formula; system; theory; remark; A_iso(¹⁷⁷Hf) [MHz]; ¹⁷⁷Hf anisotropic hyperfine parameter b (A∥ = a + 2b) [MHz]
monoclinic HfO2; defect pair of a Nb-for-Hf substitution and an O vacancy (Nb_Hf–V_O), charge -3, spin 1, on the O site with 3 Hf at a mean 2.08 Å, about C1 symmetry, nucleus: Hf with 7 O at 2.04 to 2.26 Å, 3.85 Å from the atom with the most spin; HSE06; "hardly checked against measurements for such a metal; the ground state is unsure; the isotropic part lacks core polarization"; 4.74; 0.21